Simulation summary

zinc aluminate spinel (Fd3̄m), uniaxial [110] strain of -1.5% by r²SCAN -> energy relative to the unstrained structure 1.998 meV atom⁻¹, uniaxial stress (+ tensile, − compressive) -4.551 GPa
potassium fluoroselenite (P2₁/m), uniaxial [100] strain of +1.6% by PBEsol -> energy relative to the unstrained structure 0.525 meV atom⁻¹, uniaxial stress (+ tensile, − compressive) 0.556 GPa
ordered Sn₀.₁₂₅Ge₀.₇₅Si₀.₁₂₅ (I4̄), under biaxial strain of +3% in the (001) plane, other dimensions fixed by PBEsol -> energy relative to the unstrained structure 18.93 meV atom⁻¹, ⟨σ_∥⟩ (tension positive) 3.980 GPa
Mg₂CdZnO₄ (Cm), biaxial ε_∥ = -0.5%, (001) plane by PBEsol -> energy relative to the unstrained structure 0.300 meV atom⁻¹, ⟨σ_∥⟩ (tension positive) -0.745 GPa
Al₃BN₄ (P4̄3m), biaxial ε_∥ = +0.5%, (110) plane by r2SCAN+D4 -> energy relative to the unstrained structure 0.780 meV atom⁻¹, ⟨σ_∥⟩ (tension positive) 2.722 GPa
hexagonal-diamond Ge (P63/mmc), +1.2% biaxial strain in the (11-20) plane by SevenNet-l3i5 (machine-learned potential) -> energy relative to the unstrained structure 2.139 meV atom⁻¹, ⟨σ_∥⟩ (tension positive) 1.174 GPa
Cu4ZrS4 (I-42m), -0.8% biaxial strain in the (110) plane by r2SCAN+D3(BJ) -> energy relative to the unstrained structure 1.130 meV atom⁻¹, ⟨σ_∥⟩ (tension positive) -1.272 GPa
SnGeSSe (R3m), +3% biaxial strain in the (0001) plane by PET-OMAD-S (machine-learned potential) -> energy relative to the unstrained structure 8.507 meV atom⁻¹, ⟨σ_∥⟩ (tension positive) 1.843 GPa